Task: estimate the GGA-PBEsol result for BaSr3Au4Sn4 [C2/m].
Answer: calculated band gap 0.00 eV

Task: estimate the r²SCAN result for a (100) film of Mo2RuNi (about 8 Å thick ({110} on the underlying tetragonal axes), with Cu for the outermost Ni).
Answer: work function 4.38 eV

Q: What does PET-MAD-S 1.6 (machine-learned potential) give for a (11-20)-oriented SrGeF surface [R-3m, rhombohedral] (4.1 Å thick layer)?
A: The surface energy is 0.67 J/m2.

Task: estimate the r²SCAN+SOC result for a (10-10)-oriented Hf6PdGa2 surface [P-62m, hexagonal] (13.5 Å thick layer).
Answer: density of states within about 0.2 eV of the Fermi level 0.963 states/eV per atom

Task: estimate the r²SCAN result for neutral nitrogen at an interstitial site in Cu5Ge [R32, rhombohedral] (24-atom simulation cell).
Answer: largest shift of a host atom 0.264 Å

Q: What does LAK give for a germanium substitutional on phosphorus in ε-VPO5 [Cc, monoclinic] (1-in-4 replacement) (remark: doubtful: it includes the strain energy of another functional's geometry)?
A: The substitution energy is 5.03 eV.

Q: What does GGA-PBEsol give for the (110) surface of TaW5 [C2/m] (12.0 Å film)?
A: The surface energy is 4.05 J/m2.

Q: What does LDA give for the (110) surface of TaCu2Al [P4/mmm] (10.1 Å film)?
A: The density of states within about 0.2 eV of the Fermi level is 0.632 states/eV per atom.